compound; space group; system; method; result
rock-salt YSb; Fm-3m; -; DFT (PBEsol); density of states within about 0.4 eV of the Fermi level 0.170 states/eV per atom
monoclinic ordered Ge1.5Si1.5N4; Pm, #6; Ge-site Sb (site 2 of 3), 1 in 6; DFT (PBEsol); "lattice constant a 8.015 Å; lattice constant b 3.028 Å; lattice constant c 7.798 Å; mean distance from the doped site to its 4 nearest neighbours 2.049 Å; change in volume per atom 2.625 %"